crystal; case; method; mean internuclear distance r of the bonds taking part in the stretch [angstrom]
alpha-cristobalite SiO2 (101) surface carrying 4.9 × 10¹⁴ single silanols/cm²; "band of the Mo-O stretch of O bonded to Mo and Si (mixed with the Si-O stretch of O bonded to Mo and Si; bend of OH bonded to Si; one mode per cell) at the reacting site before the step O-MoCl4* + BEt3 → O-MoEtCl3* + BEt2Cl (earlier: MoCl5 binds at O-H and loses Cl as HCl), 1.6 nm² supercell"; rev-vdW-DF2; 1.803
HfO2(001) (monoclinic, hydroxylated, 7.6 bridging OH/nm²); band of the Mo-O stretch of O bonded to Hf and Mo (one mode per cell) at the reacting site before the step O-H* + O-MoO2Cl* → (O)2MoO2* + HCl (earlier: MoO2Cl2 binds at O-H and loses Cl as HCl), 1.1 nm² supercell; GGA-PBEsol; 1.755